Simulation summary

Task: estimate the r²SCAN+rVV10 result for the reaction O-H* + Ru(EtCp)2 → O-Ru(EtCp)* + EtCpH (Ru(EtCp)2 = bis(ethylcyclopentadienyl)ruthenium) at a full inhibitor layer of tris(dimethylamino)(methyl)silane (bound by SiMe(NMe2)3 + H* → SiC5H15N2* + C2H7N; 1.4 per nm²), less one molecule per cell, on amorphous SiO2 with 4.1 OH per nm² (1.45 nm² cell) (remark: one patch of a glass that a learned potential made; the slab has a lower form).
Answer: Bader charge of the reacting O atom at the transition state -1.45 e, Bader charge of the reacting H atom at the transition state 0.47 e, Bader charge of the reacting Ru atom at the transition state 0.74 e and Bader charge of the reacting C atom at the transition state -0.20 e

Q: What does r²SCAN+rVV10 give for the reaction [C2H3O2]* + Ru(tmm)(CO)3 → [C2H3O2]Ru(tmm)(CO)2* + CO (Ru(tmm)(CO)3 = tricarbonyl(trimethylenemethane)ruthenium) at a full inhibitor layer of acetic acid (bound by AcOH + OH* → C2H3O2* + H2O; 5.4 per nm²) on a-Al₂O₃ (7.2 OH/nm²) (simulation cell cross-section 1.11 nm²) (remark: an unconfirmed saddle; one patch of a glass that a learned potential made; the reference layer relaxed to a lower form; the slab has a lower form)?
A: The Bader charge of the reacting O atom at the transition state is -1.25 e, the Bader charge of the reacting Ru atom at the transition state is 0.89 e and the Bader charge of the reacting C atom at the transition state is 1.16 e.